We ran DFT-r2SCAN on the (110) surface plane of orthorhombic YNiSn3 (Cmmm) (treated as non-magnetic) and found that its surface energy is 0.80 J/m².
When the (001) surface plane of triclinic Zn8Ti12N9 (P-1) is calculated with DFT-r2SCAN, the surface energy is 0.49 J/m².
We ran DFT-r2SCAN on the (13-1) surface of Ti4N5 (P-1) and found that its surface energy is 1.30 J/m².
When the (100) surface of In2(CN2)3 (C2/m) is calculated with r²SCAN+rVV10, the surface energy is 0.56 J/m².
When the (111) surface plane of cubic Lu5Se6S2 (P4332) is calculated with r²SCAN+rVV10, the surface energy is 0.75 J/m².
We ran DFT-r2SCAN on the (01-12) surface of Hf2Ru5Ga2 (P3m1) and found that its surface energy is 2.40 J/m².
When the (10-2) surface plane of monoclinic RbLa4InTe4 (P2/m) is calculated with DFT-PBEsol, the surface energy is 0.45 J/m².
We ran DFT-r2SCAN on the (001) surface plane of tetragonal ordered Zr0.75Ti0.25O2 (I-42m) and found that its surface energy is 1.29 J/m².
When the (10-11) surface plane of trigonal BaBiSbO6 (P312) is calculated with DFT-r2SCAN, the surface energy is 0.79 J/m².
When the (11-20) surface plane of hexagonal CsHfReN4 (P63) is calculated with r²SCAN+rVV10, the surface energy is 1.18 J/m².
We ran DFT-r2SCAN on the (111) surface plane of cubic Co15AuGa16 (Fm-3m) and found that its surface energy is 1.57 J/m².
We ran DFT-r2SCAN on the (110) surface plane of orthorhombic Ca7Cu8NiO16 (Amm2) and found that its surface energy is 1.39 J/m².